According to optB88-vdW//rev-vdW-DF2, the reaction Zn(C2H5)* + MoOF4* → Zn(C2H5)F* + MoOF3* on Mo(110) (remark: this method puts whole depositions too far uphill) has a reaction energy (each species adsorbed separately) of -0.12 eV.
At the r2SCAN meta-GGA level, an O atom (bonded to 2 Ga and 1 Zn; 2.08 Å from the defect) at an O vacancy holding two H (charge +2; as one H on metal and a hydroxyl; the missing O was bonded to 2 In, 1 Ga and 1 Zn; nearest metals Ga at 1.9 Å, In at 2.2 Å, In at 2.6 Å, Zn at 2.6 Å and Zn at 3.5 Å) in a-InGaZnO4 at a low density of 4.75 g/cm³ (remark: not checked against measurements; a learned potential made the glass; without the cell's charged background, about 0.2 eV higher per unit of positive charge; with the core hole its sign may differ) shows an initial-state O 1s binding-energy shift (relative to its element's mean in the defect-free film) of 0.51 eV and an initial-state O 1s binding-energy shift (relative to the same atom without the defect) of 0.38 eV.
According to r2SCAN+rVV10, tetraisopropoxohafnium adsorbed on a full inhibitor layer of aniline (bound by aniline → C6H6N* + ½ H2; 5.4 per nm²), less one molecule per cell, on bare Cu(111) (1.48 nm² cell) (remark: not checked against measurements) has a molecular adsorption energy (negative if bound) of -0.87 eV.
According to r2SCAN+rVV10, Ge(111), with one H on each top Ge atom (remark: a thin slab's edges, which may be those of its other face) has a valence band maximum relative to the vacuum level of -4.54 eV and a conduction band minimum relative to the vacuum level of -3.74 eV.
At the ωB97M-V//ωB97X-D3(BJ) level, the gas-phase dissociative electron attachment e⁻ + VCp2 → VCp⁻ + Cp (remark: not checked against measurements; a ground state's spin is unsure) shows a thermochemical threshold energy at 0 K of 4.75 eV.
According to LDA on r2SCAN+rVV10 geometries, a wurtzite-phase AlN (0001) layer between two grounded Hf (0001) contacts (8 cation planes thick, hcp Hf strained to fit the film, single domain) (remark: not checked against measurements; an interface reacted) has an out-of-plane electric field in the film (negative if it opposes the polarization) of 2.2 MV/cm.
According to r2SCAN ΔSCF on r2SCAN+rVV10 geometries, a surface Ru atom (bonded to 2 H and 9 Ru, and to F of the adsorbate; level with the adsorbate-free surface's top heavy atom; one of 3 alike) beside reacted F2 (split into HF (with H from the slab, with no bond to the surface) and F (on Ru)) on Ru(0001) fully covered with fcc-site H (coverage 0.99 per nm²) (remark: its lab check passed, but had no case like this; other products may be lower) has a core-level Ru 3d5/2 binding energy (from the Fermi level, calibrated to one measured line) of 279.87 eV, a core-level Ru 3d5/2 binding-energy shift (relative to the substrate's own line) of -0.12 eV, an initial-state part of the Ru 3d5/2 shift (relative to the substrate's own line) of -0.04 eV and a final-state (screening) part of the Ru 3d5/2 shift (relative to the substrate's own line) of -0.08 eV.
According to HSE06 hybrid DFT, C substituting for O in an orthorhombic Hf0.5Zr0.5O2 stack between TiN(111) electrodes with 5.6 nm⁻² excess O (1.4 Å from the electrode's outer plane at interface 2, at a site bonded to 3 Ti + 1 Zr, 6.3×10¹³ per cm²) (remark: one site in one model; run without spin; only its sign was checked against measurements) has a shift of the electron barrier (positive if the effective work function rises) of 0.13 eV.
At the rev-vdW-DF2 level, adsorbed CH3OH on Ir(111) with preadsorbed Cl at 7.8 atoms/nm² (1.03 nm² cell) (remark: the layer rearranges into a higher form than its reference, and a lower one may exist; the search may have missed a lower arrangement of the layer) shows a shortest bond from adsorbate O to surface Ir of 2.14 Å, a longest C-H bond length within the adsorbate of 1.10 Å, a C-O bond length within the adsorbate of 1.44 Å and a O-H bond length within the adsorbate of 1.00 Å.
At the r2SCAN-D4//ωB97X-D3(BJ) level, the gas-phase dissociative ionization e⁻ + InMe2F → InMe2 + F⁺ + 2 e⁻ (remark: not checked against measurements) shows a thermochemical threshold energy at 0 K of 22.69 eV.
At the transition-state theory with Eckart tunneling on ωB97M-V//ωB97X-D3(BJ) level, the gas-phase reaction MoO2I2 + N2H4 → MoO2(NH2NH)I + HI (remark: this method missed its lab check on rates) shows a log10 of the rate constant in cm³ molecule⁻¹ s⁻¹ (100 °C, high-pressure limit) of -15.3, a log10 of the rate constant in cm³ molecule⁻¹ s⁻¹ (200 °C, high-pressure limit) of -15.3, a log10 of the rate constant in cm³ molecule⁻¹ s⁻¹ (300 °C, high-pressure limit) of -15.2 and a log10 of the rate constant in cm³ molecule⁻¹ s⁻¹ (400 °C, high-pressure limit) of -15.2.
At the r2SCAN meta-GGA level, an O vacancy in amorphous In-Ga-Zn oxide (In:Ga:Zn = 2:3:1) (174-atom sample no. 5, Fermi level at the conduction band minimum, against ½O2) (remark: a learned potential made the glass; not checked against measurements) shows a formation energy at the most stable site (charge +2) of 1.96 eV and a formation energy at the most stable site (charge 0) of 2.93 eV.